Simulation summary

Te_O in ZnO (charge +1, spin 1/2, about C1 symmetry, nucleus: Te with 4 Zn at 2.51 to 2.64 Å, part of the defect and with the most spin) was studied in HSE06 hybrid DFT (remark: the isotropic part lacks core polarization; in a test radical the isotropic part was over 25% off the all-electron value), where its ¹²⁵Te isotropic hyperfine parameter a equals 379 MHz and its anisotropic ¹²⁵Te hyperfine constant b (A∥ = a + 2b) equals -768 MHz.

A Ti atom (in C7H13N2Ti; bonded to 2 N and 5 C, and to N of the surface) of the adsorbed product of the step N-Ti(C5H5)(NMe2)2* + NH3 → N-Ti(C5H5)(NH2)(NMe2)* + HNMe2 (earlier: TiCp(NMe2)3 binds at N-H and loses NMe2 as HNMe2) on TiN(111) with a full NH adlayer extending the nitrogen sublattice (coverage 1.08 per nm²) was studied in PBEsol ΔSCF on r2SCAN+rVV10 geometries (remark: its lab check passed, but had no case like this; an idealized termination; its calibration, in a metal, may not carry over; the product may have lower forms; less sure for a transition metal in a compound), where its Ti 2p3/2 core-level binding energy (CLBE, Fermi-level reference, aligned to one measured peak) equals 455.61 eV.

The O_N-Al_Si associate in sinoite (Si2N2O) (charge +1, spin 1/2, about C1 symmetry, nucleus: O with 2 Si at 1.61 to 1.64 Å, 2.72 Å from the atom with the most spin) was studied in HSE06 hybrid DFT, where its isotropic ¹⁷O HFCC equals -3.44 MHz, its electron–nuclear dipolar coupling constant T for ¹⁷O (A∥ = A_iso + 2T) equals -5.60 MHz, its ¹⁷O quadrupolar coupling constant CQ equals -5.36 MHz, its ηQ equals 0.20, its net spin within the atom's Voronoi cell equals 0.029 electrons and its PAW-sphere s spin population of the atom equals 0.001 electrons.

Cd_Al in Al2Pt (space group Fm-3m) (rich limits set by the pure elements or spontaneous vacancies, ignoring other compounds) was studied in PBEsol on r2SCAN geometries (remark: not checked against measurements), where its Cd impurity formation energy in the Pt-rich limit, referenced to bulk Cd equals -0.04 eV and its Cd impurity formation energy in the Al-rich limit, referenced to bulk Cd equals 1.26 eV.

Gd_Sb in BiSbTe3 (space group P2/m) (an ordered alloy) was studied in r2SCAN+rVV10, where its gadolinium Bader net charge at a total defect charge of 0 equals 1.71 e.

the reaction CH3CH2I* → C2H5* + I* on Ir(111) precovered with 1.9 (MeCp) per nm² (1.61 nm² cell) was studied in optB88-vdW//rev-vdW-DF2 (remark: not checked against measurements), where its reaction energy with each species adsorbed separately equals -1.18 eV.

the aqueous cleavage of the Si-As bond of SiH2(OH)-AsH2 (a cluster model of arsenic-doped silicon) by water (helped by NH3) (3 further explicit waters, etchant at 1 mol/L, an alternative to the lowest path found, associative path) was studied in ωB97M-V/SMD//B3LYP-D4 (remark: this method missed its lab check), where its activation free energy at 25 °C (largest rise from the reactants or any earlier minimum) equals 53.8 kJ/mol.

the gas-phase protolysis Pt(CH3)2CpCl + HCl → Pt(CH3)CpCl2 + CH4 was studied in ωB97M-V//ωB97X-D3(BJ), where its κ_Eckart (highest TS, 100 °C) equals 1.2, its κ_Eckart (highest TS, 200 °C) equals 1.1, its κ_Eckart (highest TS, 300 °C) equals 1.1 and its κ_Eckart (highest TS, 400 °C) equals 1.

the gas-phase reaction ZnCpMe → ZnMe + Cp was studied in a collision-limit estimate on r2SCAN-D4//PBE0-D3(BJ) (remark: not checked against measurements), where its upper bound on log10(k∞/s⁻¹) at 200 °C equals -12.4, its upper bound on log10(k∞/s⁻¹) at 300 °C equals -6.9 and its upper bound on log10(k∞/s⁻¹) at 400 °C equals -3.0.

a single Bi adatom on β-Si3N4(10-10) with 4.5 NH2 and 4.5 NH per nm² (unreacted with the surface) was studied in HSE06+D3(BJ)//r2SCAN+rVV10 (remark: the same calculation in r2SCAN+rVV10 missed its lab check), where its adatom adsorption energy vs. free atom, sign chosen so that positive means bound equals 0.50 eV.

Within DD-RSH-CAM, Li_i in rhombohedral Bi2Te3 (space group R-3m) (remark: a lower state may be missing; this method missed its lab check) is found to have a highest stable charge state of 1 e and a lowest thermodynamically stable charge state of 0.00 e.

Within DFT (PBEsol), Pb at the Cu/β-Si3N4 coincidence phase boundary, (111) plane of Cu against (0001) plane of β-Si3N4 (one solute atom per 0.50 nm², matched at 9:1 surface cells, rotated by 0°, Si3N4 strained by -0.3% and -0.3%) (remark: not checked against measurements; an idealized interface, with no sites tried inside the Si3N4) is found to have a solute binding energy at the most stable site relative to a substitutional site in bulk Cu, negative if bound of -0.83 eV.

Within LAK on r2SCAN geometries, a Zn atom (bonded to 4 O; to 5 O without the defect; 2.37 Å from the defect) at interstitial H (charge -1; as a hydroxyl; nearest metals Zn at 2.4 Å, Ga at 2.4 Å, Ga at 2.5 Å, Ga at 2.7 Å and In at 2.9 Å) in amorphous In-Ga-Zn-O (In:Ga:Zn = 3:2:1) (remark: such values missed their lab check; a learned potential made the glass; metals trap two of the electrons, and in HSE06 such forms are almost never as stable as charge +1; includes a lasting rearrangement of the glass) is found to have a ⁶⁷Zn NQCC (C_Q) of -25.2 MHz.

wurtzite ZnO with S on 8.33% of the anion sites (stress-free, Zn48O44S4 cell) was studied in r2SCAN+rVV10, where its density ρ equals 5.627 g/cm3, its effective polar optical phonon frequency in the plane normal to c equals 390 1/cm and its effective polar phonon frequency along the c axis equals 371 1/cm.

SnO2 (space group P42/mnm) (rutile-type structure, in tension along [001], other stresses relaxed) was studied in r2SCAN meta-GGA (remark: past the first instability in r2SCAN; on a coarse k-mesh that may miss the band edges), where its Eg at σ_max(r2SCAN) equals 0.82 eV.

the reaction COH* → CO* + H* on Rh(100) was studied in optB88-vdW//rev-vdW-DF2 (remark: not checked against measurements), where its reaction energy with each species adsorbed separately equals -0.73 eV.

Interstitial C next to interstitial O in 4H-SiC (space group P63mc) (4H polytype, charge -2, C1 symmetry) was studied in PBEsol at r2SCAN's lattice, where its bond length r(C–O) in the defect centre equals 1.416 Å.

Ag_i in ferroelectric TaLiO3 (space group R3c) was studied in HSE06 hybrid DFT (remark: a lower state may be missing; a less sure level; a charge may not be stable; the guest may have taken a host atom's site; this method missed its lab check on levels), where its 300 K emission peak width (FWHM) for capture of a CBM electron by the +2 charge state equals 0.75 eV.

A free-standing 1.8 nm thick (100) film of HfN (space group Fm-3m) (8 atomic layers, 300 K, current along [011]) was studied in r2SCAN meta-GGA (remark: not checked against measurements), where its Sharvin conductance per width GSh/W at a Fermi-level offset of -0.2 eV equals 22.4 G₀/nm, its Sharvin conductance per width GSh/W at a Fermi-level offset of -0.1 eV equals 22.5 G₀/nm, its Sharvin conductance per width GSh/W at a Fermi-level offset of +0.1 eV equals 22.4 G₀/nm and its Sharvin conductance per width GSh/W at a Fermi-level offset of +0.2 eV equals 23.2 G₀/nm.

Within DFT (PBEsol), diffusion of the pair of substitutional Zr and a vacancy on Si sites along the (114)[1-10] symmetric tilt grain boundary in C11b WSi2 (remark: not checked against measurements; may be too low, as the bulk's cell is small) is found to have an energy change on moving the defect from bulk WSi2 to the boundary (negative if energetically favourable) of -4.43 eV.

Mo on Zn's site in MgZnO2 (space group Pmc21) (an ordered alloy) was studied in r2SCAN with HSE06 band edges (remark: a further charge may be stable), where its highest stable charge state equals 4 e and its lowest thermodynamically stable charge state equals 1 e.

Within HSE06 on r2SCAN geometries, an O atom (bonded to 1 In and 2 Ga at 1.83 to 2.04 Å) in amorphous In-Ga-Zn oxide (In:Ga:Zn = 2:3:1) (defect-free, quenched sample 6) (remark: such values missed their lab check; a learned potential made the glass) is found to have an oxygen-17 quadrupolar coupling C_Q of 4.81 MHz.

Na migration by the vacancy mechanism in NbAl3 (space group I4/mmm) (on Al's site, paired with a vacancy of Al, rich limits set by the pure elements or spontaneous vacancies, ignoring other compounds) was studied in PBEsol on r2SCAN geometries (remark: the same calculation in r2SCAN missed its lab check; an upper bound; diffusion in real samples may be far faster), where its Q with thermal equilibrium vacancies (Nb-rich limit) equals 3.03 eV and its Q with thermal equilibrium vacancies (Al-rich limit) equals 3.59 eV.

Within HSE06 hybrid DFT, a Si dangling bond (backed by two Si and one O) near the interface of Al-doped HfO2/SiO2 on Si(001) (0.4 Å into the Si from interface 4, the lower (001) face of Si against SiO2, total charge 0, reaction: Si• + H2 → Si-H + H) (remark: one path at one site in one model; the released atom ends up bonded, not free; an end point may not be fully relaxed; the path dips below its start; the reactants have a lower arrangement; this method missed its lab check) is found to have a forward energy barrier of 0.77 eV and an energy change of the reaction (products minus reactants) of -0.17 eV.

An O atom (bonded to 3 Ga at 1.80 to 1.98 Å) in a-In-Ga-O (cation ratio In:Ga = 1:2) (defect-free, quenched sample 4) was studied in HSE06 on r2SCAN geometries (remark: such values missed their lab check; a learned potential made the glass), where its oxygen-17 quadrupolar coupling C_Q equals 4.85 MHz.

the elementary step MoO(OH)Cl2(ads) + H(ads) → MoOCl2(ads) + H2O(ads) on the Si-terminated (110) surface of Mo5Si3 was studied in harmonic transition-state theory on rev-vdW-DF2 (remark: this method missed its lab check on barriers; a bond is so stretched that an adsorbate may be little more than its pieces; close to its periodic image, so may depend on the cell's size; the barrier may be far too high, as the path may not begin at the reactant's lowest pose; only an estimate, as no saddle converged), where its log10 of the forward rate constant in s⁻¹ at 200 °C, per site at unit coverages equals -7.2, its log10 of the forward rate constant in s⁻¹ at 300 °C, per site at unit coverages equals -3.7 and its log10 of the forward rate constant in s⁻¹ at 400 °C, per site at unit coverages equals -1.2.

Within HSE06 on r2SCAN geometries, an In atom (bonded to 5 O at 2.10 to 2.20 Å) in a-In-Ga-O (cation ratio In:Ga = 1:5) (defect-free, quenched sample 4) (remark: such values missed their lab check, which had only other elements; a learned potential made the glass; the sign means little, as η is near 1) is found to have a ¹¹⁵In C_Q of 158 MHz.

Within DD-PBE0 + transition-state theory with r2SCAN prefactors, interstitial H in non-crystalline Sn-Zn oxide of metal ratio Sn:Zn = 1:1 (155-atom sample no. 6) (remark: a learned potential made the glass; the activation energy is too high, to judge by measurements on In-Ga-Zn oxides) is found to have an Ea of defect diffusion in charge state +1, 100–400 °C of 1.14 eV and a log10 of the pre-exponential factor of the diffusion coefficient in cm²/s, q = +1, from 100 to 400 °C of -1.2.

the SiH2Cl2* → SiH2Cl* + Cl* elementary reaction on Si-terminated CoSi2 ((111) facet) with 3.4 ethylcyclopentadienyl groups per nm² preadsorbed (1.49 nm² cell) was studied in r2SCAN+rVV10//rev-vdW-DF2 (remark: not checked against measurements; the layer rearranges into a lower form than its reference; the layer has a lower arrangement that the search missed), where its reaction energy with each species adsorbed separately equals 0.31 eV.

Within ωB97M-V/SMD//B3LYP-D4, HF-mediated Al–P bond scission in the AlP model cluster AlCl2(H2O)-PH2 in water (3 further explicit waters, etchant at 1 mol/L, a path on which the metal first binds the new group) (remark: this method missed its lab check; includes the metal's uptake of water; the metal may hold too few waters) is found to have a ΔG of the reactant complex vs. separated reactants (25 °C) of 4.9 kJ/mol, a Gibbs energy of TS1 with respect to the separated reactants at 25 °C, step with 3 H transfers of 6.9 kJ/mol, a ΔG_INT1 vs. separate reactants (bond unbroken, no new ligand other than H2O on the metal, 25 °C) of -72.4 kJ/mol, a ΔG(separated reactants → TS2) for Al–F bond formation with transfer of H at 25 °C of -14.3 kJ/mol, a second-intermediate free energy referenced to the free reactants (bond not yet broken, entering group other than water bonded to the metal, 25 °C) of -100.4 kJ/mol and a free energy of the product complex with respect to the isolated reactants at 25 °C of -119.3 kJ/mol.

Within RPBE, the Mo adatom on Si-terminated C11b MoSi2(101) (ideal cut, lowest-energy termination) (remark: the same calculation in r2SCAN missed its lab check on pure metals' adatoms; this ideal face wouldn't be stable in equilibrium) is found to have a migration barrier along [010] of 0.88 eV.

Within HSE06 hybrid DFT, the Si_Al-Ga_Al associate in sapphire (Al2O3) (charge 0, spin 1/2, about C3 symmetry, nucleus: O with 4 Al at 1.86 to 2.00 Å, 3.09 Å from the atom with the most spin, mean of 3 alike) (remark: this charge is never the stable one) is found to have a principal component of A(¹⁷O) with the smallest absolute value of -6.87 MHz, an intermediate-magnitude principal value of the ¹⁷O hyperfine tensor of -6.90 MHz, a ¹⁷O HFC principal value Aii (greatest in magnitude) of -8.72 MHz and a core-polarization contribution to the ¹⁷O isotropic hyperfine coupling constant of 0.13 MHz.